formula & symmetry & theory & result \\
\hline
CaCuSn2 intermetallic & #63 & r²SCAN & real part of the relative permittivity at 633 nm 0.25; dielectric loss factor ε″ at 633 nm wavelength 20 \\
RbPbGaTe3 & Cmcm & r2SCAN+rVV10 & volume per atom 36.0 Å³ per atom \\
BaIn6Sn2 intermetallic & #123 & r²SCAN & density of states at the Fermi level 0.45 per eV per atom \\
C12H12N10O10S2Zn & P-1 & r2SCAN+rVV10 & bulk-to-shear modulus ratio 2.35; longitudinal sound velocity v_L 3.83 km s⁻¹; v_t 2.00 km s⁻¹; mean acoustic wave velocity 2.23 km s⁻¹; Debye temperature T_D 302 K; minimum lattice thermal conductivity 0.90 W m⁻¹ K⁻¹ \\
cobalt protactinium sulfide CoPa2S6 & #14 & r²SCAN & Co magnetic moment 0.92 μ_B; Pa magnetic moment 0.07 μ_B \\
potassium lanthanum holmium telluride K3La2HoTe6 & #12 & r2SCAN+rVV10 & volume per atom 37.1 Å³ per atom \\
Rb5Np2F12 & P-1 & r2SCAN+U & transport spin polarization 100 % \\
Fe2RhAl3 & P4/mmm & r²SCAN & volume-normalised absorption cross-section of a small spherical particle in water over 400–700 nm 18 μm²/μm³; volume-normalised absorption cross-section of a small spherical particle in water over 700–1350 nm 6.0 μm²/μm³ \\
SrCu4Ga6 intermetallic & #187 & r²SCAN & L* (CIELAB colour) 87; CIELAB a* 1; CIELAB b* (+ yellow, − blue) 0.00; chroma (C*_ab) 1 \\
SrBa2TeO6 & #148 & r²SCAN & electron effective mass in the ab plane 0.50 m0; electron effective mass along c 0.49 m0 \\
AlB2-type UB2 & - & r²SCAN & NN B–B separation 1.78 angstrom; minimum U–B interatomic distance 2.70 angstrom \\
C12H14N2O4SZn & #2 & r2SCAN+rVV10 & S quadrupolar coupling constant C_Q (absolute value) 35.4 MHz; highest zero-field quadrupole resonance frequency of the S nuclei 17.7 MHz \\